Computed values

| compound | symmetry | case | method | result |
|---|---|---|---|---|
| Pd7AuGe2 | I4/mmm | - | r²SCAN | colour CIELAB (L*) 78; colour CIELAB (a*) 3; colour CIELAB (b*) 3; colour CIELAB (C*) 4 |
| Cs<sub>4</sub>CaNi<sub>3</sub>F<sub>12</sub> | R-3m, #166 | - | r2SCAN+U | magnetisation 0.21 T |
| Sn6SbSe3S2 | C2/m | 119Sn Mössbauer spectrum | r2SCAN+rVV10 | mean isomer shift against CaSnO3 or SnO2 3.44 mm/s |
| GaTi<sub>8</sub>N<sub>4</sub> | I4/m, #87 | - | r²SCAN | states at the Fermi level 0.51 per eV per atom |
| ZrCu<sub>4</sub>Al | F-43m, #216 | - | r²SCAN | formation energy -0.2 eV per atom |
| TaPt6In | P4/mmm | - | r²SCAN | interband ε2 (3 eV) 22; interband ε2 (5 eV) 8.2 |
| La<sub>4</sub>InGe<sub>2</sub> | I-42d, #122 | - | r²SCAN | permittivity at 633 nm (ε1) 2.8; permittivity at 633 nm (ε2) 16 |
| (NH4)2MgF4 | P21/c | - | r2SCAN+rVV10 | hole mass (along c) 2.4 m_e; hole mass (along b) 2.7 m_e |